Computed values

PBE+D3 predicts that In2ZnTe4 in I-4 (+1.6% equibiaxial strain in (001), other strain components zero) has a ΔE vs. the undeformed cell of 3.310 meV/atom and an average in-plane normal stress (+ tensile, − compressive) of 0.941 GPa.
WC gives Zr3HfO8 in Amm2 (external pressure of 10 GPa) an electron effective mass of 0.77 m0.
DFT (PBEsol) predicts that MoNbS4 in P-6m2 (remark: doubtful: it includes the strain energy of another functional's geometry) has an E_f of -1.0 eV/atom.
DFT-LDA gives SnPbLi in P63/mmc an atomic volume of 25 A^3/atom.